{"compound": "Si(100)-(2×1), with one H on each dimer atom", "system": "etch step (*Si)2(*SiH)Si(CH3) + H2O(g) → (*Si)2Si(CH3)(OH) + *SiH2 (H2O breaking the Si-Si dimer bond), 1.18 nm² cell", "method": "transition-state theory on RPBE//r2SCAN+rVV10", "remark": "r2SCAN+rVV10 missed its lab check on barriers", "common logarithm of the rate in s⁻¹ per empty site for crossing the barrier from the gas at 1 Torr and 25 °C": -29.6, "common logarithm of the rate in s⁻¹ per empty site for crossing the barrier from the gas at 1 Torr and 250 °C": -16.0, "common logarithm of the rate in s⁻¹ per empty site for crossing the barrier from the gas at 1 Torr and 600 °C": -8.7}